Calculated properties

When AgIrLa2 (space group P21/m) is calculated with DFT-PBEsol, the incompressibility is 63 GPa. When ordered Ba2Mg0.5Cd0.5 (space group P4/mmm) is calculated with DFT-HSE06, the incompressibility is 13 GPa.